We ran r2SCAN+rVV10 on Sn2Ge2Sb5 [P-3m1] and found that its cell volume per atom is 30.1 Å^3/atom.
We ran r2SCAN+rVV10 on CoScVS₄ [I4̄2d, tetragonal] and found that its cell volume per atom is 18.6 Å^3/atom.
We ran DFT (r2SCAN) on NbMo₃Fe₄Si₃P [Pm, monoclinic] and found that its cell volume per atom is 13.0 Å^3/atom.
We ran r2SCAN+rVV10 on IrMoO₅ [I4/mmm, tetragonal] and found that its cell volume per atom is 13.6 Å^3/atom.
We ran DFT (r2SCAN) on ruthenium(III) iodide (RuI₃) [P6̄2m, hexagonal] and found that its cell volume per atom is 36.0 Å^3/atom.
We ran DFT (r2SCAN) on Co₄Ge [R3̄m, rhombohedral] and found that its cell volume per atom is 11.3 Å^3/atom.
When NaCaY2Mn2Zr2O12 [Cc] is calculated with DFT (r2SCAN), the cell volume per atom is 11.8 Å^3/atom.
When Ca₃Sb [I4̄, tetragonal] is calculated with DFT (r2SCAN), the cell volume per atom is 34.3 Å^3/atom.
We ran DFT (r2SCAN) on Ba₂CuTaTe₅ [P2₁/c, monoclinic] and found that its cell volume per atom is 37.0 Å^3/atom.
We ran r2SCAN+U on AgNiFeTiO₅ [Pmn2₁, orthorhombic] and found that its cell volume per atom is 11.9 Å^3/atom.
When WReN₂ [P3̄m1, trigonal] is calculated with DFT (r2SCAN), the cell volume per atom is 10.3 Å^3/atom.
When Sc₃Ge [P6₃/mmc, hexagonal] is calculated with DFT (r2SCAN), the cell volume per atom is 20.5 Å^3/atom.